{"compound": "fcc Cu symmetric tilt Σ5 (310)/[001] GB with Zn solute", "system": "on a Cu site at a distance of 1.1 Å from the grain boundary plane, 1 solute atom per 0.81 nm² of boundary", "method": "DFT-r2SCAN", "remark": "this method missed its lab check", "E_seg relative to a substitutional site in bulk Cu (negative if bound) [eV]": -0.09}